First-principles data

At the DFT-HSE06 level, a (001) film of Mg4In5Ga (about 14 Å thick (on the ordered crystal's own axes)) (remark: doubtful) shows an average DOS within approximately ±0.2 eV of the Fermi level of 0.319 states/eV per atom.
At the BEEF-vdW level, the (110) surface of TaRh2Al (P4/mmm) (4.1 Å film) shows an average DOS within approximately ±0.2 eV of the Fermi level of 0.766 states/eV per atom.
According to DFT-HSE06, the (10-10) surface plane of Sc3CoIn3Ge2 (P-62m, #189) (d_slab = 6.1 Å) has an average DOS within approximately ±0.2 eV of the Fermi level of 0.389 states/eV per atom.
According to DFT-r2SCAN, a (110) film of VIr8 (about 11 Å thick ({100} on the underlying cubic axes), with Rh for the outermost Ir) has an average DOS within approximately ±0.2 eV of the Fermi level of 1.080 states/eV per atom.
According to DFT (LDA), the (001) surface plane of YZn2Sn2 (Cmcm, #63) (d_slab = 4.3 Å) (remark: doubtful) has an average DOS within approximately ±0.2 eV of the Fermi level of 0.678 states/eV per atom.
At the DFT-HSE06 level, the (101) surface plane of TaRh (P4/mmm, #123) (d_slab = 13.7 Å) shows an average DOS within approximately ±0.2 eV of the Fermi level of 0.515 states/eV per atom.
At the DFT-HSE06 level, the (100) surface plane of Ba3Pd2Ga2 (Immm, #71) (d_slab = 6.5 Å) shows an average DOS within approximately ±0.2 eV of the Fermi level of 0.613 states/eV per atom.
At the HISS level, the (110) surface plane of FePt4Pd (P4/mmm, #123) (d_slab = 5.8 Å) shows an average DOS within approximately ±0.2 eV of the Fermi level of 0.426 states/eV per atom, a spin polarization near EF of -15.11 % and a maximum site-projected spin moment of 3.685 μ_B.
At the DFT-PBEsol level, the (100) surface plane of NbW4 (C2/m, #12) (d_slab = 6.5 Å) shows an average DOS within approximately ±0.2 eV of the Fermi level of 1.081 states/eV per atom.
According to DFT-PBEsol, the (101) surface plane of Zr4NbGa3 (I4/mcm, #140) (d_slab = 9.4 Å) has an average DOS within approximately ±0.2 eV of the Fermi level of 1.066 states/eV per atom.
According to DFT-r2SCAN, the (010) surface plane of Ni3Cu7 (C2/m, #12) (d_slab = 5.3 Å) has an average DOS within approximately ±0.2 eV of the Fermi level of 1.004 states/eV per atom.
According to DFT-r2SCAN, the (100) surface plane of Cr3Rh7 (C2/m, #12) (d_slab = 13.2 Å) (remark: not the ground state; doubtful) has an average DOS within approximately ±0.2 eV of the Fermi level of 1.031 states/eV per atom and a spin polarization near EF of 39.66 %.
At the DFT (LDA) level, Ca2AlSi (Amm2, #38) shows an average DOS within approximately ±0.2 eV of the Fermi level of 0.366 states/eV per atom, an avg. Fermi velocity vF of 3.880 10⁵ m/s, a G_Hill of 35.08 GPa, a VRH-averaged elastic modulus E of 84.69 GPa, a VRH Poisson's ratio of 0.207 and a polycrystalline P-wave velocity of 6.449 km/s.
According to DFT-HSE06, the (0001) surface of Rh (R-3m) (4.4 Å film) has an average DOS within approximately ±0.2 eV of the Fermi level of 0.713 states/eV per atom.
At the DFT-PBEsol level, the (010) surface plane of Ti3Ir2NiInAl2 (Amm2, #38) (d_slab = 18.7 Å) shows an average DOS within approximately ±0.2 eV of the Fermi level of 0.674 states/eV per atom.
At the vdW-DF-cx level, the (110) surface of Sc2RuSn (P4/mmm) (9.1 Å film) (remark: doubtful) shows an average DOS within approximately ±0.2 eV of the Fermi level of 0.859 states/eV per atom.
At the DFT-HSE06 level, the (110) surface of FePd2Cu (P4/mmm) (7.7 Å film) (remark: doubtful: the cells may be in different spin or electronic states, so their differences needn't come from the stated change) shows an average DOS within approximately ±0.2 eV of the Fermi level of 0.318 states/eV per atom and a spin polarization near EF of -23.85 %.
At the DFT-HSE06 level, a (110)-cut slab of CaMgAuIn (slab thickness of about 12 Å, surface indexed in the ordered cell) shows an average DOS within approximately ±0.2 eV of the Fermi level of 0.432 states/eV per atom.
At the GAM level, MnFe4Co (P3m1, #156) shows an average DOS within approximately ±0.2 eV of the Fermi level of 1.402 states/eV per atom.
According to MS-B86bl, the (001) surface plane of ZrMoSi (Pnma, #62) (d_slab = 12.3 Å) has an average DOS within approximately ±0.2 eV of the Fermi level of 0.584 states/eV per atom.
At the DFT (LDA) level, the (100) surface plane of Ti6RhCu (I4/mmm, #139) (d_slab = 6.4 Å) shows an average DOS within approximately ±0.2 eV of the Fermi level of 1.583 states/eV per atom.
At the DFT-HSE06 level, the (10-10) surface plane of TaMo7 (R-3m, #166) (d_slab = 3.9 Å) shows an average DOS within approximately ±0.2 eV of the Fermi level of 0.611 states/eV per atom.
According to DFT-HSE06, the (101) surface plane of Ni5Ga4Al (P4/mmm, #123) (d_slab = 8.5 Å) has an average DOS within approximately ±0.2 eV of the Fermi level of 0.355 states/eV per atom.
According to DFT-HSE06, the (100) surface plane of HfCo4As2 (P4_2/mnm, #136) (d_slab = 7.0 Å) has an average DOS within approximately ±0.2 eV of the Fermi level of 0.143 states/eV per atom, a spin polarization near EF of 85.33 % and a maximum site-projected spin moment of 2.046 μ_B.
At the vdW-DF-C09 level, the (100) surface plane of IrCuZnGa (I-4m2, #119) (d_slab = 7.6 Å) shows an average DOS within approximately ±0.2 eV of the Fermi level of 0.398 states/eV per atom.
At the DFT-PBEsol level, the (110) surface plane of V5Sb4 (I4/m, #87) (d_slab = 6.9 Å) shows an average DOS within approximately ±0.2 eV of the Fermi level of 0.686 states/eV per atom.
At the DFT-PBEsol level, the (001) surface plane of Pt4AuSn (P2_1/m, #11) (d_slab = 13.8 Å) shows an average DOS within approximately ±0.2 eV of the Fermi level of 0.749 states/eV per atom.
At the DFT (LDA) level, the (100) surface plane of FeCo3 (I4/mmm, #139) (d_slab = 5.2 Å) shows an average DOS within approximately ±0.2 eV of the Fermi level of 1.246 states/eV per atom, a spin polarization near EF of -61.89 % and a maximum site-projected spin moment of 2.705 μ_B.
At the DFT (LDA) level, niobium hemicarbide (P-3m1, #164) shows an average DOS within approximately ±0.2 eV of the Fermi level of 0.516 states/eV per atom and an avg. Fermi velocity vF of 2.735 10⁵ m/s.
At the r2SCAN+SOC level, the (11-20) surface of Ba2PtSi (R3m) (6.5 Å film) shows an average DOS within approximately ±0.2 eV of the Fermi level of 0.997 states/eV per atom.
At the AM05 level, the (110) surface of Ti2TaZn (P4/mmm) (4.5 Å film) shows an average DOS within approximately ±0.2 eV of the Fermi level of 1.314 states/eV per atom.
At the WC level, the (100) surface of La3Cu (Pnma) (7.0 Å film) shows an average DOS within approximately ±0.2 eV of the Fermi level of 1.366 states/eV per atom.